Computed values

According to DFT-r2SCAN, Pd₅InAl in P4/mmm has a ΔEf of -0.56 eV per atom. At the r2SCAN+rVV10 level, NaMgCl₃ in R3̄ shows a ΔEf of -2.19 eV per atom. According to r2SCAN+rVV10, InGeSbSe4 in R3m has a net magnetization of 0.00 μB per atom. At the DFT-r2SCAN level, D022 tantalum trialuminide in I4/mmm shows a Drude plasma frequency calculated with r2SCAN of 1.93 eV, a line resistivity at 8 nm linewidth and 300 K (square cross-section, r2SCAN) of 75.7 μΩ cm, a phonon contribution to the resistivity at 77 K (Ziman formula, r2SCAN meta-GGA) of 1.92 μΩ cm, a temperature coefficient of resistivity (TCR) due to electron-phonon scattering at room temperature, calculated with r2SCAN of 0.42 % per K, an electron mean free time in the Drude model at room temperature of 55.9 fs and a ratio of the largest to the smallest principal resistivity calculated with r2SCAN of 1.05.